Calculated properties

## L12 TaRh3, Pb substitutional on Rh (PbRh), 1 in 24
r²SCAN+rVV10 results
substitution energy: 1.9 eV